First-principles data

Task: estimate the r2SCAN result for an In atom (with a share of the trapped electrons; neighbours O at 2.04 and 2.19 Å; nearest metal In at 2.86 Å; 1.75 Å from the defect) at an O vacancy (charge 0; the missing O was bonded to 2 In and 2 Zn; nearest metals In at 1.8 Å, In at 2.2 Å, Zn at 2.5 Å and Zn at 2.6 Å) in InGaZnO4 (amorphous, low density, 5.24 g/cm³) (remark: a learned potential made the glass).
Answer: gain ΔNs in sphere-integrated s-state occupation, referenced to the same atom in the defect-free system 0.23